Relaxed structures from a DFT study of Ni on Si's site at the C core of the Frank partial of vacancy type in SiC (P63mc)

They can include metastable forms and reference structures, such as a clean host or a free molecule. Learned potentials proposed many of the starting structures, and made any amorphous part.

The defect in the dipole's cell (C360NiSi359, charge -1, net moment 1 μB), relaxed in r2SCAN:
720
Lattice="15.9459 -19.0004 0.0069 16.0182 19.0004 0.1043 0 0 12.3107" pbc="T T T"
C 15.936 -9.073 0.032
Si 19.474 -8.432 0.048
C 14.193 -6.487 0.049
C 21.253 -8.995 0.052
C 19.479 -6.545 0.068
Si 15.979 -5.927 0.065
Si 21.235 -5.861 0.071
C 16.023 -4.057 0.097
C 21.249 -3.998 0.088
C 10.698 -3.72 0.069
Si 17.788 -3.434 0.1
Si 12.53 -3.323 0.1
C 17.859 -1.562 0.132
Si 16.118 -0.93 0.145
Si 21.349 -0.906 0.13
C 9.028 2.923 0.097
C 14.288 3.416 0.146
C 19.488 3.42 0.135
Si 10.73 3.758 0.133
Si 21.251 3.977 0.127
Si 16.029 4.058 0.136
C 10.701 5.623 0.105
Si 7.13 5.748 0.066
C 21.277 5.844 0.099
C 16.01 5.933 0.112
Si 12.461 6.385 0.109
Si 17.772 6.568 0.106
C 7.131 7.658 0.063
C 12.472 8.263 0.091
C 17.769 8.462 0.087
Si 10.663 8.689 0.083
Si 15.994 9.08 0.087
C 10.665 10.57 0.066
C 12.628 -1.492 0.175
Si 10.898 -0.809 0.224
C 16.105 0.934 0.169
C 21.253 0.918 0.237
C 10.968 0.965 0.224
Si 19.527 1.547 0.182
Si 14.37 1.555 0.184
Ni 9.018 0.952 0.419
Si 6.403 0.279 1.282
C 7.994 -3.348 1.428
Si 4.468 -2.307 1.43
C 4.524 -0.352 1.362
Si 0.796 0.324 1.44
C 25.277 0.461 1.429
C 16.791 -16.753 1.48
C 18.624 -14.2 1.525
C 13.238 -14.038 1.51
Si 15.034 -13.489 1.52
C 15.045 -11.57 1.546
C 9.733 -11.103 1.524
Si 13.288 -10.824 1.54
C 7.945 -8.396 1.506
Si 11.514 -8.153 1.542
C 6.162 -5.688 1.483
Si 7.968 -5.248 1.471
C 2.637 -2.9 1.454
Si 27.189 0.527 1.522
C 6.36 2.288 1.496
Si 2.671 2.878 1.478
Si 20.413 -13.518 1.551
C 20.405 -11.588 1.575
Si 18.611 -10.996 1.564
C 18.599 -9.096 1.581
C 13.267 -8.931 1.557
C 23.925 -8.743 1.601
Si 16.83 -8.455 1.577
Si 22.119 -8.302 1.595
C 16.842 -6.566 1.6
C 22.117 -6.435 1.608
C 11.517 -6.27 1.559
Si 18.608 -5.934 1.609
Si 13.335 -5.829 1.588
Si 23.865 -5.705 1.602
C 18.641 -4.062 1.633
C 13.386 -3.978 1.63
C 23.841 -3.888 1.602
Si 15.171 -3.413 1.639
Si 20.393 -3.4 1.633
Si 9.811 -3.034 1.615
Si 25.491 -2.963 1.598
C 29.114 -2.931 1.58
Si 24.221 -1.086 1.562
C 30.904 -0.305 1.557
C 27.373 2.52 1.579
Si 29.189 3.024 1.589
Si 8.077 3.287 1.606
Si 23.88 3.788 1.586
C 8.038 5.221 1.616
C 23.935 5.641 1.598
C 18.64 5.93 1.647
Si 25.755 5.996 1.611
Si 9.782 6.104 1.635
Si 15.126 6.539 1.648
Si 20.418 6.499 1.637
C 9.8 7.989 1.624
Si 7.985 8.379 1.604
C 15.125 8.426 1.629
C 20.418 8.385 1.621
Si 23.994 8.713 1.614
Si 13.331 8.947 1.627
Si 18.657 9.072 1.622
C 13.321 10.847 1.609
C 18.642 10.972 1.606
Si 11.511 11.306 1.603
Si 22.201 11.403 1.606
Si 16.86 11.633 1.605
C 11.497 13.221 1.593
C 16.844 13.557 1.588
Si 13.218 14.094 1.588
Si 18.641 14.172 1.583
Si 14.975 16.757 1.567
C 15.249 -1.548 1.678
C 20.481 -1.543 1.664
Si 13.516 -0.907 1.7
Si 18.722 -0.933 1.673
C 13.52 0.934 1.721
C 18.675 0.929 1.714
Si 16.944 1.563 1.703
C 11.672 3.34 1.69
C 16.89 3.44 1.677
C 22.093 3.354 1.668
Si 13.404 3.995 1.681
Si 18.64 4.052 1.671
C 13.372 5.848 1.652
C 9.878 -1.194 1.806
Si 11.765 1.524 1.753
Si 22.175 1.497 1.806
C 8.694 -0.216 2.21
C 7.267 -0.643 2.659
Si 7.152 -2.566 2.926
Si 3.573 0.307 2.932
Si 24.468 1.265 2.929
C 14.048 -16.692 3.019
Si 15.877 -16.099 3.025
Si 8.847 -7.861 3.046
C 8.831 -5.963 3.027
Si 5.303 -4.969 3.015
C 5.328 -3.033 2.981
C 1.728 -0.325 2.967
C 3.593 2.237 3.01
Si 5.409 2.914 3.037
C 15.919 -14.173 3.055
Si 17.717 -13.556 3.068
Si 12.384 -13.301 3.053
C 17.72 -11.637 3.096
C 12.387 -11.385 3.075
Si 15.945 -10.969 3.09
Si 21.268 -10.883 3.122
Si 10.638 -10.576 3.066
C 15.936 -9.073 3.109
C 21.253 -8.995 3.129
C 10.601 -8.683 3.075
Si 14.178 -8.366 3.102
Si 19.474 -8.432 3.125
Si 24.799 -8.034 3.141
C 14.193 -6.486 3.125
C 19.479 -6.545 3.145
C 24.8 -6.165 3.141
Si 15.979 -5.927 3.141
Si 21.235 -5.861 3.149
Si 10.659 -5.581 3.099
Si 26.521 -5.257 3.139
C 10.704 -3.717 3.149
Si 22.989 -3.309 3.141
C 26.492 -3.33 3.135
Si 28.16 -2.326 3.115
C 23.149 -1.418 3.124
C 28.074 -0.27 3.076
Si 29.964 0.354 3.096
C 24.704 3.094 3.109
Si 26.544 3.318 3.125
C 5.389 4.873 3.084
C 26.606 5.246 3.147
Si 7.126 5.747 3.139
Si 23.076 6.319 3.146
C 7.13 7.657 3.141
C 10.664 10.569 3.143
C 21.303 10.838 3.147
C 15.976 10.982 3.147
Si 14.176 11.556 3.144
Si 19.536 11.577 3.144
C 14.149 13.497 3.129
C 19.522 13.495 3.126
Si 15.93 14.188 3.125
C 15.908 16.117 3.107
Si 17.731 16.749 3.095
C 16.023 -4.056 3.172
C 21.249 -3.998 3.165
Si 17.788 -3.434 3.176
Si 12.541 -3.335 3.175
C 17.857 -1.562 3.207
C 12.666 -1.508 3.247
Si 16.115 -0.932 3.216
Si 21.349 -0.906 3.207
C 16.098 0.932 3.239
C 8.989 2.878 3.198
C 14.287 3.413 3.222
C 19.488 3.42 3.212
Si 10.734 3.759 3.218
Si 21.251 3.977 3.204
Si 16.028 4.056 3.213
C 10.69 5.616 3.187
C 21.277 5.844 3.177
C 16.009 5.931 3.19
Si 12.46 6.381 3.187
Si 17.772 6.568 3.183
C 23.077 8.197 3.152
C 12.47 8.26 3.169
C 17.769 8.462 3.165
Si 10.662 8.688 3.16
Si 21.322 8.946 3.157
Si 15.993 9.078 3.165
Si 10.956 -0.862 3.3
C 11.02 0.923 3.338
C 21.252 0.918 3.314
Si 19.527 1.547 3.258
Si 14.36 1.553 3.252
Si 9.211 1.044 3.46
Si 6.332 0.212 4.325
C 4.486 -0.368 4.441
Si 7.969 -5.241 4.55
C 7.993 -3.337 4.499
C 2.625 -2.908 4.533
Si 4.45 -2.32 4.508
Si 0.793 0.323 4.518
C 25.277 0.461 4.508
C 16.789 -16.754 4.558
C 18.622 -14.201 4.603
C 13.238 -14.038 4.588
Si 15.034 -13.49 4.598
Si 20.41 -13.516 4.628
C 15.045 -11.57 4.624
C 9.733 -11.103 4.602
Si 18.61 -10.995 4.641
Si 13.288 -10.824 4.618
C 13.267 -8.931 4.634
C 7.945 -8.395 4.585
Si 11.514 -8.152 4.62
C 11.518 -6.27 4.637
C 6.162 -5.686 4.561
Si 24.221 -1.086 4.64
C 30.902 -0.306 4.635
Si 27.189 0.527 4.601
C 6.349 2.279 4.562
Si 2.667 2.877 4.556
Si 14.974 16.756 4.645
C 20.404 -11.587 4.653
C 18.598 -9.095 4.658
C 23.925 -8.743 4.679
Si 16.83 -8.455 4.654
Si 22.119 -8.302 4.673
C 16.842 -6.566 4.677
C 22.116 -6.435 4.685
Si 18.608 -5.934 4.686
Si 13.337 -5.832 4.667
Si 23.865 -5.704 4.68
C 18.641 -4.062 4.71
C 13.392 -3.982 4.708
C 23.841 -3.887 4.68
Si 15.177 -3.416 4.717
Si 20.393 -3.4 4.71
Si 9.812 -3.015 4.688
Si 25.491 -2.963 4.676
C 29.113 -2.932 4.657
C 20.48 -1.543 4.74
Si 18.722 -0.934 4.748
C 27.373 2.52 4.657
Si 29.19 3.023 4.667
Si 8.039 3.313 4.708
C 22.093 3.353 4.746
Si 23.88 3.787 4.664
Si 18.64 4.051 4.748
C 8.031 5.223 4.694
C 23.935 5.64 4.676
C 13.371 5.845 4.73
C 18.64 5.929 4.725
Si 25.755 5.996 4.689
Si 9.779 6.105 4.717
Si 15.126 6.538 4.726
Si 20.418 6.499 4.714
C 9.799 7.988 4.702
Si 7.984 8.379 4.681
C 15.124 8.425 4.707
C 20.418 8.384 4.699
Si 23.994 8.713 4.692
Si 13.331 8.946 4.704
Si 18.657 9.071 4.701
C 13.32 10.846 4.686
C 18.641 10.971 4.687
Si 11.511 11.306 4.681
Si 22.201 11.404 4.684
Si 16.858 11.631 4.684
C 11.496 13.22 4.671
C 16.841 13.553 4.667
Si 13.218 14.093 4.666
Si 18.636 14.167 4.661
C 15.262 -1.552 4.757
Si 13.535 -0.913 4.782
C 13.549 0.929 4.808
C 18.674 0.928 4.788
Si 16.942 1.562 4.777
C 11.675 3.326 4.768
C 16.89 3.439 4.753
Si 13.407 3.993 4.758
C 9.935 -1.179 4.877
Si 11.812 1.511 4.855
Si 22.175 1.497 4.883
C 8.758 -0.079 5.143
C 7.288 -0.57 5.697
Si 7.178 -2.522 5.99
C 1.722 -0.327 6.048
Si 3.563 0.302 6.012
Si 24.467 1.265 6.007
C 14.048 -16.692 6.097
Si 15.877 -16.1 6.103
C 15.919 -14.173 6.133
Si 17.716 -13.557 6.146
Si 12.384 -13.3 6.131
Si 10.638 -10.576 6.143
Si 8.848 -7.859 6.124
C 8.832 -5.959 6.104
Si 5.312 -4.957 6.092
C 5.344 -3.011 6.056
C 3.59 2.234 6.087
Si 5.407 2.907 6.111
C 17.72 -11.637 6.174
C 12.387 -11.385 6.153
Si 15.945 -10.969 6.168
Si 21.266 -10.882 6.2
C 15.937 -9.073 6.187
C 21.252 -8.994 6.207
C 10.601 -8.683 6.152
Si 14.179 -8.366 6.179
Si 19.473 -8.432 6.203
Si 24.799 -8.034 6.219
C 14.194 -6.488 6.203
C 19.479 -6.545 6.223
C 24.8 -6.165 6.218
Si 15.98 -5.928 6.219
Si 21.235 -5.861 6.226
Si 10.66 -5.576 6.175
Si 26.521 -5.257 6.217
C 21.248 -3.997 6.243
C 10.705 -3.711 6.222
Si 22.988 -3.309 6.218
C 26.492 -3.33 6.213
Si 28.16 -2.326 6.194
C 23.148 -1.417 6.202
C 28.075 -0.27 6.154
Si 29.965 0.354 6.175
C 24.704 3.094 6.187
Si 26.544 3.318 6.203
C 5.387 4.871 6.16
C 26.606 5.246 6.225
Si 7.121 5.751 6.22
Si 23.076 6.319 6.223
C 7.129 7.658 6.218
C 23.077 8.197 6.229
C 12.47 8.259 6.247
C 17.769 8.461 6.243
Si 10.661 8.689 6.238
Si 21.322 8.947 6.235
Si 15.993 9.078 6.243
C 10.664 10.569 6.221
C 21.304 10.839 6.225
C 15.975 10.982 6.226
Si 14.175 11.556 6.222
Si 19.539 11.58 6.221
C 14.148 13.496 6.207
C 19.528 13.502 6.203
Si 15.928 14.188 6.203
C 15.905 16.116 6.186
Si 17.727 16.748 6.174
C 16.026 -4.058 6.25
Si 17.79 -3.435 6.254
Si 12.545 -3.336 6.252
C 17.863 -1.564 6.285
C 12.683 -1.51 6.328
Si 16.125 -0.933 6.296
Si 21.348 -0.906 6.284
C 16.111 0.931 6.32
Si 19.525 1.547 6.335
Si 14.38 1.552 6.336
C 8.988 2.87 6.272
C 14.29 3.413 6.3
C 19.488 3.42 6.289
Si 10.734 3.753 6.297
Si 21.251 3.976 6.282
Si 16.031 4.056 6.29
C 10.69 5.611 6.263
C 21.277 5.843 6.255
C 16.01 5.931 6.268
Si 12.46 6.38 6.265
Si 17.772 6.568 6.261
Si 10.975 -0.866 6.379
C 11.04 0.922 6.427
C 21.251 0.918 6.391
Si 9.224 1.032 6.554
Si 6.355 0.232 7.391
C 4.498 -0.36 7.514
C 16.79 -16.754 7.637
C 6.165 -5.68 7.637
Si 7.97 -5.232 7.625
C 7.998 -3.323 7.571
C 2.631 -2.904 7.61
Si 4.458 -2.31 7.584
Si 0.796 0.323 7.599
C 25.277 0.461 7.585
C 6.354 2.286 7.64
Si 2.669 2.876 7.635
C 18.623 -14.201 7.681
C 13.238 -14.038 7.666
Si 15.034 -13.489 7.676
Si 20.41 -13.518 7.706
C 15.045 -11.57 7.702
C 20.404 -11.587 7.73
C 9.733 -11.103 7.679
Si 18.61 -10.995 7.719
Si 13.288 -10.824 7.696
C 18.598 -9.095 7.736
C 13.267 -8.931 7.712
Si 16.83 -8.455 7.732
C 7.945 -8.394 7.662
Si 11.515 -8.152 7.696
C 11.519 -6.27 7.712
Si 13.338 -5.833 7.744
C 29.113 -2.932 7.736
Si 24.22 -1.086 7.717
C 30.904 -0.306 7.715
Si 27.189 0.527 7.678
C 27.373 2.52 7.735
Si 29.19 3.024 7.745
Si 23.88 3.787 7.742
C 11.496 13.221 7.749
C 16.843 13.555 7.744
Si 13.218 14.093 7.744
Si 18.639 14.17 7.738
Si 14.975 16.756 7.724
C 23.925 -8.742 7.756
Si 22.118 -8.301 7.751
C 16.841 -6.566 7.756
C 22.116 -6.435 7.763
Si 18.608 -5.933 7.765
Si 23.865 -5.704 7.758
C 18.641 -4.062 7.789
C 13.394 -3.984 7.786
C 23.841 -3.887 7.757
Si 15.179 -3.416 7.795
Si 20.393 -3.4 7.789
Si 9.817 -3.013 7.764
Si 25.491 -2.963 7.753
C 15.272 -1.553 7.835
C 20.481 -1.543 7.82
Si 18.723 -0.934 7.829
Si 8.043 3.315 7.786
C 11.68 3.328 7.844
C 16.891 3.439 7.831
C 22.093 3.353 7.824
Si 13.412 3.995 7.836
Si 18.641 4.051 7.826
C 8.032 5.224 7.77
C 23.935 5.641 7.754
C 13.373 5.846 7.807
C 18.641 5.929 7.803
Si 25.755 5.996 7.767
Si 9.78 6.106 7.794
Si 15.128 6.539 7.803
Si 20.418 6.499 7.792
C 9.798 7.989 7.778
Si 7.983 8.381 7.759
C 15.125 8.426 7.785
C 20.418 8.385 7.777
Si 23.995 8.714 7.769
Si 13.331 8.947 7.782
Si 18.657 9.073 7.778
C 13.32 10.846 7.764
C 18.643 10.973 7.764
Si 11.511 11.307 7.758
Si 22.203 11.407 7.761
Si 16.859 11.633 7.761
Si 13.549 -0.913 7.861
C 13.565 0.929 7.887
C 18.677 0.928 7.869
Si 11.832 1.514 7.935
Si 16.947 1.561 7.859
C 9.944 -1.178 7.95
Si 22.174 1.497 7.96
C 8.767 -0.07 8.213
C 7.289 -0.558 8.773
C 5.35 -3.007 9.132
Si 7.182 -2.515 9.065
C 1.736 -0.325 9.128
Si 3.585 0.305 9.091
Si 24.468 1.265 9.084
C 14.048 -16.692 9.175
Si 15.877 -16.099 9.181
C 15.919 -14.173 9.211
Si 17.717 -13.556 9.224
Si 12.384 -13.3 9.209
C 12.387 -11.385 9.23
Si 15.945 -10.969 9.246
Si 10.638 -10.575 9.221
C 10.601 -8.681 9.23
Si 8.847 -7.858 9.2
C 8.832 -5.956 9.18
Si 10.662 -5.581 9.25
Si 5.314 -4.954 9.169
C 28.075 -0.27 9.232
C 3.598 2.237 9.166
Si 5.414 2.912 9.19
C 5.389 4.873 9.238
C 17.72 -11.637 9.251
Si 21.267 -10.881 9.277
C 15.936 -9.073 9.265
C 21.252 -8.994 9.285
Si 14.178 -8.366 9.258
Si 19.473 -8.431 9.281
Si 24.799 -8.034 9.297
C 14.193 -6.486 9.283
C 19.479 -6.545 9.301
C 24.8 -6.164 9.296
Si 15.979 -5.927 9.298
Si 21.235 -5.861 9.304
Si 26.52 -5.257 9.294
C 16.023 -4.057 9.331
C 21.249 -3.997 9.321
C 10.71 -3.718 9.294
Si 17.789 -3.434 9.334
Si 12.549 -3.337 9.329
Si 22.988 -3.309 9.296
C 26.492 -3.329 9.29
Si 28.16 -2.326 9.271
C 23.149 -1.418 9.28
Si 29.965 0.354 9.253
C 8.998 2.876 9.345
C 24.704 3.094 9.264
Si 26.544 3.318 9.28
C 26.606 5.246 9.303
C 10.692 5.617 9.338
Si 7.122 5.755 9.297
C 21.277 5.844 9.332
C 16.012 5.932 9.345
Si 23.076 6.319 9.301
Si 12.462 6.383 9.343
Si 17.773 6.569 9.339
C 7.129 7.662 9.294
C 23.077 8.197 9.306
C 12.47 8.261 9.324
C 17.77 8.463 9.321
Si 10.662 8.69 9.316
Si 21.323 8.948 9.312
Si 15.994 9.08 9.32
C 10.664 10.57 9.298
C 21.305 10.841 9.302
C 15.976 10.984 9.303
Si 14.176 11.557 9.3
Si 19.54 11.582 9.299
C 14.15 13.498 9.285
C 19.531 13.504 9.28
Si 15.931 14.19 9.281
C 15.91 16.118 9.264
Si 17.735 16.75 9.253
C 17.861 -1.563 9.367
C 12.693 -1.513 9.401
Si 10.995 -0.867 9.443
Si 16.121 -0.933 9.38
Si 21.349 -0.906 9.363
C 16.112 0.931 9.402
Si 19.527 1.547 9.414
Si 14.38 1.554 9.42
C 14.294 3.414 9.377
C 19.488 3.42 9.368
Si 10.742 3.761 9.373
Si 21.251 3.977 9.36
Si 16.032 4.057 9.368
C 11.058 0.92 9.494
C 21.252 0.918 9.47
Si 9.257 1.05 9.625
Si 6.388 0.267 10.479
C 4.532 -0.357 10.603
C 16.792 -16.753 10.714
C 13.238 -14.038 10.743
C 7.945 -8.394 10.738
C 6.165 -5.681 10.715
Si 7.97 -5.236 10.703
C 8.001 -3.327 10.651
C 2.64 -2.899 10.689
Si 4.472 -2.306 10.663
Si 0.799 0.324 10.675
C 25.277 0.461 10.663
C 6.368 2.291 10.72
Si 2.672 2.877 10.713
C 18.624 -14.201 10.759
Si 15.034 -13.489 10.753
Si 20.413 -13.518 10.785
C 15.045 -11.57 10.779
C 20.405 -11.588 10.809
C 9.733 -11.103 10.757
Si 18.611 -10.996 10.797
Si 13.288 -10.824 10.773
C 18.599 -9.096 10.814
C 13.267 -8.931 10.79
C 23.925 -8.742 10.834
Si 16.83 -8.455 10.81
Si 22.119 -8.301 10.828
Si 11.514 -8.152 10.775
C 16.842 -6.566 10.834
C 22.116 -6.435 10.841
C 11.518 -6.269 10.791
Si 18.608 -5.934 10.843
Si 13.336 -5.829 10.825
Si 23.865 -5.704 10.836
C 23.841 -3.887 10.835
Si 9.823 -3.04 10.835
Si 25.491 -2.963 10.831
C 29.114 -2.931 10.813
Si 24.221 -1.086 10.795
C 30.906 -0.305 10.791
Si 27.189 0.527 10.756
C 27.373 2.52 10.812
Si 29.189 3.024 10.822
Si 23.88 3.788 10.819
C 8.034 5.235 10.841
C 23.935 5.641 10.831
Si 25.755 5.996 10.844
Si 7.984 8.38 10.837
Si 23.995 8.713 10.846
C 13.321 10.847 10.841
C 18.644 10.975 10.841
Si 11.511 11.307 10.836
Si 22.203 11.407 10.839
Si 16.861 11.634 10.839
C 11.497 13.221 10.827
C 16.846 13.558 10.822
Si 13.218 14.094 10.821
Si 18.644 14.174 10.816
Si 14.976 16.757 10.801
C 18.641 -4.062 10.867
C 13.388 -3.978 10.87
Si 15.173 -3.413 10.876
Si 20.393 -3.4 10.867
C 15.256 -1.55 10.92
C 20.481 -1.543 10.898
Si 18.723 -0.934 10.908
C 18.677 0.928 10.948
Si 16.946 1.563 10.94
Si 8.07 3.319 10.875
C 11.687 3.341 10.914
C 16.891 3.44 10.911
C 22.093 3.354 10.901
Si 13.412 3.999 10.911
Si 18.641 4.052 10.904
C 13.376 5.851 10.884
C 18.641 5.93 10.88
Si 9.783 6.109 10.873
Si 15.129 6.54 10.881
Si 20.418 6.499 10.87
C 9.8 7.992 10.856
C 15.126 8.427 10.862
C 20.418 8.385 10.854
Si 13.332 8.948 10.86
Si 18.658 9.074 10.856
C 9.942 -1.208 10.988
Si 13.526 -0.907 10.951
C 13.551 0.933 10.968
Si 11.81 1.528 11.015
Si 22.175 1.497 11.039
C 8.817 -0.159 11.196
C 7.429 -0.532 11.849
Si 5.32 -4.952 12.248
C 5.367 -2.995 12.212
Si 7.213 -2.528 12.165
C 1.736 -0.324 12.203
Si 3.587 0.308 12.169
Si 24.468 1.265 12.161
C 3.599 2.238 12.243
C 14.048 -16.692 12.252
Si 15.878 -16.099 12.258
C 15.919 -14.173 12.288
Si 17.717 -13.556 12.301
Si 12.384 -13.3 12.286
C 17.72 -11.637 12.329
C 12.387 -11.385 12.308
Si 15.945 -10.969 12.323
Si 10.638 -10.575 12.299
C 10.601 -8.682 12.307
Si 14.178 -8.366 12.335
Si 8.846 -7.861 12.278
C 8.83 -5.963 12.258
Si 10.658 -5.583 12.331
Si 28.16 -2.326 12.349
C 28.075 -0.27 12.309
Si 29.965 0.355 12.329
Si 5.418 2.91 12.268
C 24.704 3.094 12.342
C 5.393 4.87 12.317
C 15.911 16.119 12.341
Si 17.735 16.752 12.329
Si 21.269 -10.883 12.355
Si 24.799 -8.034 12.375
C 24.8 -6.165 12.374
Si 26.521 -5.257 12.372
Si 22.989 -3.309 12.374
C 26.492 -3.329 12.368
C 23.149 -1.418 12.357
Si 26.544 3.319 12.358
C 26.606 5.246 12.38
Si 23.076 6.319 12.379
C 23.078 8.197 12.384
Si 21.322 8.946 12.389
C 21.304 10.839 12.378
C 15.976 10.984 12.381
Si 14.176 11.557 12.377
Si 19.541 11.583 12.377
C 14.15 13.498 12.362
C 19.534 13.508 12.359
Si 15.931 14.19 12.358
